Calculated properties

crystal, space group, theory, result, expt.
Cu4Mn13Al11Te32, P-4, r2SCAN+rVV10, density ρ 4.94 g/cc; energy above the lowest-energy combination of other phases 29 meV per atom; E_coh 3.53 eV per atom; density of states at the Fermi level 0.30 per eV per atom, -
MgAl2BiSbTe, "P3m1, #156", r2SCAN+rVV10, density ρ 4.74 g/cc; energy above the lowest-energy combination of other phases 46 meV per atom; E_coh 3.24 eV per atom, -
CaSi2, I41/amd, r2SCAN meta-GGA, density ρ 2.61 g/cc; energy above the lowest-energy combination of other phases 24 meV per atom; E_coh 4.21 eV per atom; density of states at the Fermi level 0.25 per eV per atom, "density 2.58 g/cm³ (α-ThSi2 type, high-pressure high-temperature synthesised form, X-ray diffraction)"
WFe2B2, "P4/mbm, #127", r2SCAN meta-GGA, density ρ 10.78 g/cc; E_coh 6.23 eV per atom; density of states at the Fermi level 0.381 per eV per atom, -
Ta3NbC4, Pm-3m, r2SCAN meta-GGA, density ρ 12.74 g/cc; energy above the lowest-energy combination of other phases 10 meV per atom; E_coh 8.27 eV per atom; density of states at the Fermi level 0.32 per eV per atom, -
WSi12P6, "R-3, #148", r2SCAN meta-GGA, density ρ 3.14 g/cc; energy above the lowest-energy combination of other phases 297 meV per atom; E_coh 4.30 eV per atom; density of states at the Fermi level 0.25 per eV per atom, -
Ni14BeGe5, "P4/nmm, #129", r2SCAN meta-GGA, density ρ 9.07 g/cc; energy above the lowest-energy combination of other phases 29 meV per atom; E_coh 4.64 eV per atom; density of states at the Fermi level 0.36 per eV per atom, -
Sn6GeO8, "F-43m, #216", r2SCAN meta-GGA, density ρ 5.19 g/cc; E_coh 4.52 eV per atom, -